| compound | symmetry | system | theory | work function Φ [eV] |
|---|---|---|---|---|
| (110) Mg3TaPd4 surface | P4/mmm | 6.2 Å film | HSE06 hybrid DFT | 4.07 |
| (100) ThOsSi3 surface | I4mm | 6.3 Å film | HSE06 hybrid DFT | 4.16 |
| Mg3Rh2NiIn3 | P-62m | (10-10) surface, 19.6 Å film | GAM | 3.99 |
| (110) Fe4ZnGa surface | C2/m | 7.0 Å film | DFT (PBEsol) | 4.58 |
| (110) Fe2CoPt3 surface | P2/m | 9.2 Å film | DFT (PBEsol) | 4.98 |
| CsCl-type CaHg | Pm-3m | (110) surface, 7.9 Å film | rev-vdW-DF2 | 3.27 |
| TiZrTaSe6 | R3 | two-dimensional structure, 2 layers | DFT-LDA | 5.35 |
| Sc2HfCu | P4/mmm | (110) surface, 4.4 Å film | HSEsol+SOC | 3.12 |
| (10-10) Ca3CuIn3Si2 surface | P-62m | 6.2 Å film | HSE03 | 3.52 |
| (110) HfZr2CN2 surface | I4/mmm | 6.9 Å film | r2SCAN+D3(BJ) | 2.48 |
| (010) Nb2RhAu2 surface | Immm | 8.0 Å film | DFT (PBEsol) | 4.69 |
| (110) Ta4W4Mo3 surface | C2/m | 8.9 Å film | r2SCAN meta-GGA | 4.60 |